Computed values

Compound, System, Theory, Remark, Result
bare (0001) surface of β-Si3N4 in a reconstructed form, "one impact of a neutral 35 eV Ar atom, polar angle 0°, aim offset 0.1 Å from the middle of the largest open gap between the top atoms, incoming line 0.24 Å from N (1.7 Å below top) and 1.54 Å from Si (1.9 Å below top), 0 K substrate", r2SCAN molecular dynamics, "one trajectory, not a mean", "residual kinetic energy of the retained atoms when the run ends at 305 fs 4.71 eV; change in potential energy ΔU at the end of the trajectory, t = 305 fs 4.87 eV; heat carried away to the surrounding material via damping during the entire 305 fs simulation 21.17 eV"
clean (100) surface of silicon with buckled dimers in a p(2×2) arrangement, "one impact of a neutral 25 eV C atom, normal incidence, aimed 0.1 Å from the topmost Si atom, impact parameters 0.10 Å to top-layer Si and 1.82 Å to Si lying 1.4 Å below the top, slab temperature 0 K", r2SCAN molecular dynamics, "one trajectory, not a mean", "residual kinetic energy of the retained atoms when the run ends at 524 fs 4.59 eV; change in potential energy ΔU at the end of the trajectory, t = 524 fs 8.30 eV; heat carried away to the surrounding material via damping during the entire 524 fs simulation 7.90 eV"
reconstructed F-terminated a-Al2O3 surface, "one impact of a neutral 50 eV Ar atom, normal incidence (polar angle 0°), impact parameter 0.1 Å to the highest atom (F), 0.07 Å to F 1.3 Å above the top and 0.98 Å to Al at the top, slab temperature 0 K", r2SCAN molecular dynamics, "one trajectory, not a mean; a learned potential made the glass", "residual kinetic energy of the retained atoms when the run ends at 402 fs 10.05 eV; change in potential energy ΔU at the end of the trajectory, t = 402 fs 12.64 eV; heat carried away to the surrounding material via damping during the entire 402 fs simulation 26.62 eV"
GaN(0001) with three Cl for every four top Ga atoms, "one impact of a neutral 25 eV Kr atom, normal incidence, impact parameter 1.42 Å to Cl (1.8 Å above the top) and 0.16 Å to Ga (0.1 Å below the top), slab at 0 K", r2SCAN molecular dynamics, "one trajectory, not a mean", "residual kinetic energy of the retained atoms when the run ends at 392 fs 7.59 eV; change in potential energy ΔU at the end of the trajectory, t = 392 fs 8.11 eV; heat carried away to the surrounding material via damping during the entire 392 fs simulation 5.84 eV"